According to HSE06, the yttrium-yttrium pair (Y_La–Y_La) in hexagonal La2O3 (charge -1, spin 1/2, about C1 symmetry, nucleus: Y with 7 O at 2.23 to 2.78 Å, part of the defect, 7.2 Å from the atom with the most spin) (remark: the defect's images may have set the spin's place; the isotropic part lacks core polarization) has an A_iso(⁸⁹Y) of 0.12 MHz and a ⁸⁹Y dipolar hyperfine coupling constant T (A∥ = A_iso + 2T) of 0.02 MHz.

According to r²SCAN+rVV10, the band of the antisymmetric Hf-Cl stretch of Cl bonded to Hf (mixed with the Hf-N stretch of NH2 bonded to Hf and Si; one mode per cell) at the reacting site after the step N-H* + HfCl4 → N-HfCl3* + HCl on amorphous Si3N4 slab bearing 4.3 NH2 and 4.3 NH per square nanometer of surface (cell area 1.2 nm²) (remark: such values missed their lab check in r2SCAN+rVV10; one small patch, and a learned potential made the glass; the product may have lower forms; less sure, as it couples to atoms that were held) has an ω_harm of 359 cm^-1 and a harmonic frequency with H replaced by D of 337 cm^-1.

According to HSE06-D3(BJ)//r²SCAN+rVV10, the reaction O-H* + Sb(NMe2)3 → O-Sb(NMe2)2* + HNMe2 (first ligand exchange) on hydroxylated (0001) surface of α-Al2O3 with a bridging OH density of 15.3 nm⁻² (1.37 nm² surface cell) (remark: not checked against measurements) has an E_ads before reaction (negative = bound) of -1.00 eV, a reaction energy after desorption of the gaseous product, relative to the separated reactants of -1.15 eV, an energy of reaction from isolated reactants to isolated products, at the best site identified of -1.31 eV and an E(adsorbed products) − E(separated reactants), before desorption of -0.70 eV.

At the PBEsol on r²SCAN geometries level, vacancy-assisted rhenium migration in RuSi (Pm-3m, No. 221) (substituting for Si, as a complex with a vacant Si site) (remark: not checked against measurements; may not be converged with the cell's size) shows a vacancy–solute binding energy, positive for attraction of 0.28 eV.

According to PBE0-D3(BJ)//ωB97X-D3(BJ), the product complex of the gas-phase protolysis Ir(MeCp)(cod) + N2H4 → Ir(NH2NH)(cod) + MeCpH (singlet; MeCpH: 1-methylcyclopentadiene, cod: 1,5-cyclooctadiene) (remark: not checked against measurements) has a ΔH_298 with respect to the isolated reactants of 67.8 kJ mol⁻¹.

According to PBEsol on rescaled r²SCAN geometries, cleavage along a (111) plane decorated with H interstitials in Rh (Fm-3m, No. 225) (1 H per 2 primitive in-plane unit cells (planar density 8.0 × 10¹⁴ cm⁻²), electrically neutral cell, fracture plane between layers initially 2.19 Å apart) (remark: not checked against measurements) has a change in the work of rigid separation from the pure host value, per hydrogen atom of -0.68 eV, a σ_max of the rigid traction–separation curve (estimated at the r²SCAN peak position) of 32.5 GPa and an estimated change in peak cohesive stress (σ_max − σ_max,pure)/σ_max,pure at the r2SCAN peak-traction opening of -14.1 %.

According to DD-r²SCAN, a molybdenum substitutional on aluminum (Mo_Al) in wurtzite AlN (P63mc, No. 186) (total magnetic moment 0 μB for q = +3 and 1 μB for q = +2) has an offset ΔQ of the potential energy curve minima for charge states +3 and +2 of 1.15 amu^½ Å and a maximum atomic displacement between charge states +3 and +2 of 0.08 angstrom.

According to r²SCAN+rVV10 on rev-vdW-DF2 geometries, an ordered monolayer of the thiol C7H8S (R-SH → RS* + ½ H2, R = benzyl) on pristine Cu(100) (remark: this kind of calculation missed its lab check; without the metal adatoms that real thiolates bind) has a molecular areal density of lowest energy per molecule (candidates 3.94, 4.51 and 5.26) of 3.94 molecules/nm².